Calculated properties

## β-Ga2O3 [C2/m], Ge on Ga's site next to Zn on Ga's site, in its lowest form at each charge
DD-r²SCAN results
remark: the pair may not be bound; the supercell may bias an open shell's anisotropy; not checked against measurements
dE_f/dε_∥ ((001) biaxial strain, tension positive, charge state +2, EF = E_VBM): -95 meV/%
dE^f/dε under [100] uniaxial tension, charge state +2, EF = EV: -34 meV/%

## monoclinic hafnium dioxide, F–Sc defect pair (F(O)–Sc(Hf)), in its lowest form at each charge
DD-r²SCAN results
remark: the supercell may bias an open shell's anisotropy; not checked against measurements
dE_f/dε_∥ ((001) biaxial strain, tension positive, charge state -1, EF = E_VBM): -32 meV/%
dE^f/dε under [100] uniaxial tension, charge state -1, EF = EV: -85 meV/%

## corundum (aluminium oxide), interstitial Rh atom (Rhᵢ), in its lowest form at each charge
DD-r²SCAN results
remark: the supercell may bias an open shell's anisotropy; not checked against measurements
dE_f/dε_∥ ((001) biaxial strain, tension positive, charge state +1, EF = E_VBM): -280 meV/%
dE^f/dε under [100] uniaxial tension, charge state +1, EF = EV: -99 meV/%

## rutile stannic oxide [P4₂/mnm], N–Nb defect pair (N(O)–Nb(Sn)), in its lowest form at each charge
r²SCAN results
remark: the pair may not be bound; the supercell may bias an open shell's anisotropy; not checked against measurements
dE_f/dε_∥ ((001) biaxial strain, tension positive, charge state +1, EF = E_VBM): -44 meV/%
dE^f/dε under [100] uniaxial tension, charge state +1, EF = EV: -9 meV/%

## hexagonal lanthanum(III) oxide, Hf–N defect pair (Hf(La)–N(O)), in its lowest form at each charge
HSE06 results
remark: the supercell may bias an open shell's anisotropy; not checked against measurements
dE_f/dε_∥ ((001) biaxial strain, tension positive, charge state -1, EF = E_VBM): -12 meV/%
minimum ∂E_form/∂ε over orientations, uniaxial tension along [100] with lateral relaxation, charge state -1, Fermi level at Ev: -67 meV/%
formation energy change per unit tensile strain under [100] uniaxial stress, highest value over orientations, q = -1, EF at the valence band maximum: 31 meV/%